When LaZn4 in I4/mmm is calculated with r²SCAN, the net magnetic moment is 0.0 μB/atom. We ran r²SCAN on TiGeO4 in P2/c and found that its net magnetic moment is 0.0 μB/atom. When Co2AsTe2 in P6_3/mmc is calculated with r²SCAN+rVV10, the net magnetic moment is 0.0 μB/atom. When CsRh2S2 in I4/mmm is calculated with r²SCAN (remark: the magnetic order is undecided), the net magnetic moment is 0.3 μB/atom. We ran rev-vdW-DF2 on Hg3SnF6 in P-1 and found that its net magnetic moment is 0.0 μB/atom. We ran r²SCAN on LaC2 in Pa-3 and found that its net magnetic moment is 0.0 μB/atom. When SbNTeO7 in C2 is calculated with r²SCAN, the net magnetic moment is 0.0 μB/atom. We ran GGA-PBEsol on CoCuSi4 in R-3m and found that its net magnetic moment is 0.0 μB/atom. When NaRa in Pm-3m is calculated with r²SCAN, the net magnetic moment is 0.0 μB/atom. When Lu3AlO6 in R-3 is calculated with r²SCAN, the net magnetic moment is 0.0 μB/atom. When LiTaMoO6 in R3 is calculated with r²SCAN, the net magnetic moment is 0.0 μB/atom. When AsSeI in P3m1 is calculated with r²SCAN+rVV10, the net magnetic moment is 0.0 μB/atom. When cubic perovskite BaBiO3 is calculated with r²SCAN+rVV10, the net magnetic moment is 0.0 μB/atom. We ran r²SCAN+rVV10 on CaZnF4 in C2/c and found that its net magnetic moment is 0.0 μB/atom. We ran rev-vdW-DF2 on CsInTeCl6 in F-43m and found that its net magnetic moment is 0.0 μB/atom. When CaSbTe2 in P4/mmm is calculated with r²SCAN+rVV10, the net magnetic moment is 0.0 μB/atom.